Computed values

Crystal	Space group	System	Theory	Remark	Result
CrF5	Pbcm	(010) surface, ending in 2 F over F and Cr, from the bulk band edges	r²SCAN+U+rVV10	-	CBM depth below vacuum 8.25 eV
trigonal I$_6$Li$_2$O$_{18}$Pt	No. 143	Li self-interstitial, chemical potentials set by the host's decomposition products	r²SCAN with HSE06 band edges	further charges may be stable	formation energy in the +1 charge state with the Fermi level at the valence band maximum -1.16 eV; formation energy in the 0 charge state with the Fermi level at the valence band maximum 1.19 eV; formation energy in the -1 charge state with the Fermi level at the valence band maximum 5.01 eV
orthorhombic Bi$_2$La$_4$S$_9$	No. 62	H at an interstitial site, at the allowed chemical potentials that minimize its formation energy	r²SCAN+rVV10 with HSE06 band edges	-	defect formation energy E^f for a mid-gap Fermi level 1.07 eV
tetragonal AgCdCuS$_4$Si	No. 82	vacant Cu site, at the allowed chemical potentials that minimize its formation energy	r²SCAN with HSE06 band edges	-	defect formation energy E^f for a mid-gap Fermi level 0.11 eV
orthorhombic AlK$_2$LiP$_2$	No. 72	C-for-P substitution	r²SCAN with HSE06 band edges	-	number of unpaired spins in charge state +1 2; number of unpaired spins in charge state 0 1; number of unpaired spins in charge state -1 0.00
orthorhombic AlNOZn	No. 26	vacant N site	r²SCAN with HSE06 band edges	further charges may be stable	PL band width W(300 K) for electron capture by the +3 state 0.62 eV
HfZr2FeCu2Al3	Amm2	(010) surface, ending in Zr over Cu	DFT (r2SCAN)	-	surface formation energy 1.97 J/m²
BaGe4O9	P321	interstitial Ge	hybrid DFT (HSE06)	further charges may be stable; The perfect crystal gains by a distortion that a defect or a carrier set off in another calculation, so it is probably unstable at 0 K, and these numbers are for the undistorted form	E(2+/4+) - E$_{VBM}$ 2.23 eV; E$_{CBM}$ - E(2+/4+) 3.03 eV; E(0/2+) - E$_{VBM}$ 4.16 eV; E$_{CBM}$ - E(0/2+) 1.09 eV
2H-SiC	P63mc	Si vacancy	hybrid DFT (HSE06)	-	ZPL energy for electron capture by the +2 charge state 1.88 eV; lattice reorganization energy λ (e⁻ capture, initial q = +2) 0.30 eV; mean phonon energy ħω for electron capture at q = +2 93 meV; lower limit of the Huang-Rhys parameter for electron capture at q = +2 3.2; classical ΔE$_b$ for nonradiative electron capture at charge +2 2.10 eV; PL band maximum ħω_max for radiative capture of a CBM electron in charge state +2 1.58 eV
Ruddlesden-Popper dibarium stannate	-	Ba diffusion via vacancies, ion charge: 2, path: the easiest	HSE06 on a learned potential's paths	-	migration energy 1.68 eV
hexagonal MoS$_2$Se$_2$W	No. 187	vacant W site	r²SCAN+rVV10 with HSE06 band edges	further charges may be stable	number of unpaired spins in charge state -1 1
monoclinic Ca$_5$O$_6$Zn	No. 12	Ni-for-Zn substitution	r²SCAN with HSE06 band edges	-	E(2−/−) - E$_{VBM}$ 4.79 eV; E$_{CBM}$ - E(2−/−) 0.36 eV